DFT results

At the HSE level, a neutral copper vacancy (7-fold site) in ScCu9Al2 (space group C2/m) (36-atom cell, chemical potentials of the pure elements) (remark: doubtful: it includes the strain energy of another functional's geometry) shows an energy of formation of -0.37 eV.
At the r²SCAN level, neutral interstitial nitrogen in ordered SrMgSi0.5Ge0.5 (space group P4mm) (24-atom cell, chemical potentials of the pure elements) shows an energy of formation of -0.37 eV.
At the r2SCAN+rVV10 level, a neutral Rb vacancy in RbMnCl2Br (space group I4/mcm) (40-atom cell, from the pure elements) shows an energy of formation of 5.19 eV.
According to OFR2, a neutral platinum-on-indium antisite in Pt6CuIn (space group P4/mmm) (32-atom cell, chemical potentials of the pure elements) (remark: doubtful: it includes the strain energy of another functional's geometry) has an energy of formation of 1.43 eV.
At the GGA-PBEsol level, a neutral nitrogen vacancy (next to 3 Hf and 3 Ti) in Hf2Ti2N3 (space group P-1) (35-atom cell, chemical potentials of the pure elements) shows an energy of formation of 3.99 eV.
According to PET-OMat-S+D3(BJ) (machine-learned potential), a neutral hydrogen vacancy (site 1 of 2) in Y2H2BrI3 (space group P3m1) (32-atom cell, chemical potentials of the pure elements) has an energy of formation of 1.24 eV.
According to r²SCAN, a neutral germanium-on-calcium antisite in BaCaGeS4 (space group P21/m) (56-atom cell, chemical potentials of the pure elements) has an energy of formation of 4.77 eV.
According to r²SCAN, a neutral silicon vacancy (5-fold site) in CaNiSi3 (space group I4mm) (25-atom cell, chemical potentials of the pure elements) has an energy of formation of 1.16 eV.
At the MACE-MPA-0 (machine-learned potential) level, the neutral phosphorus self-interstitial in LaHfP2 (space group R-3m) (28-atom cell, chemical potentials of the pure elements) shows an energy of formation of 2.86 eV.
According to optB88-vdW, neutral interstitial nitrogen in ScCu4Al (space group F-43m) (24-atom cell, chemical potentials of the pure elements) (remark: doubtful: it includes the strain energy of another functional's geometry) has an energy of formation of 0.07 eV.
According to r²SCAN, a neutral tin vacancy (site 3 of 3) in Sn5HgSe6 (space group C2/m) (36-atom cell, chemical potentials of the pure elements) has an energy of formation of 0.29 eV.
According to r²SCAN, a neutral Pt-on-Rh antisite in Ru2RhPt (space group P4mm) (32-atom cell, from the pure elements) has an energy of formation of -0.14 eV.
According to mBEEF, a neutral aluminum vacancy (site 6 of 8) in IrRh2Al8 (space group P1) (33-atom cell, chemical potentials of the pure elements) (remark: doubtful: it includes the strain energy of another functional's geometry) has an energy of formation of 1.57 eV.
According to r²SCAN, a neutral Se vacancy (site 3 of 4) in CdHg4SSe4 (space group Imm2) (30-atom cell, from the pure elements) has an energy of formation of 1.94 eV.
According to r²SCAN, a neutral rhodium-on-ruthenium antisite in TaRu2Rh (space group P4/mmm) (32-atom cell, chemical potentials of the pure elements) has an energy of formation of -0.59 eV.
According to rVV10, neutral interstitial lithium in ordered Ga0.5Al0.5Te0.5Se0.5 (space group P3m1) (48-atom cell, chemical potentials of the pure elements) has an energy of formation of -0.25 eV.
At the HSE level, a neutral platinum-on-silicon antisite in TiPtSi (space group P63mc) (36-atom cell, chemical potentials of the pure elements) (remark: doubtful: it includes the strain energy of another functional's geometry) shows an energy of formation of 1.09 eV.
According to LDA, a neutral vanadium vacancy (next to 8 Ru) in V5Ru6Si (space group Cmmm) (36-atom cell, chemical potentials of the pure elements) (remark: doubtful: it includes the strain energy of another functional's geometry) has an energy of formation of 1.99 eV.
According to r²SCAN, a neutral titanium vacancy in ordered Hf0.2Ti0.8C (space group I4/m) (40-atom cell, chemical potentials of the pure elements) has an energy of formation of 9.17 eV.
At the GGA-PBEsol level, neutral interstitial nitrogen in BaSrRhGe (space group R3m) (28-atom cell, chemical potentials of the pure elements) (remark: doubtful) shows an energy of formation of 0.28 eV.
At the r2SCAN-L level, a neutral zirconium vacancy (4-fold site) in Zr4GaC2 (space group Cmcm) (42-atom cell, chemical potentials of the pure elements) (remark: doubtful: it includes the strain energy of another functional's geometry) shows an energy of formation of 5.89 eV.
At the LDA level, a neutral cadmium-on-zinc antisite (next to 3 S and 1 Se) in Cd3Zn3S2Se4 (space group P3m1) (48-atom cell, chemical potentials of the pure elements) (remark: doubtful: it includes the strain energy of another functional's geometry) shows an energy of formation of -0.05 eV.
At the rVV10 level, a neutral sulfur vacancy (next to 2 Nb and 1 V) in NbWV2S8 (space group Pmm2) (24-atom cell, chemical potentials of the pure elements) shows an energy of formation of 2.32 eV.
According to r2SCAN+D3(BJ), a neutral tantalum vacancy in HfTaSe4 (space group P-3m1) (36-atom cell, chemical potentials of the pure elements) has an energy of formation of 3.45 eV.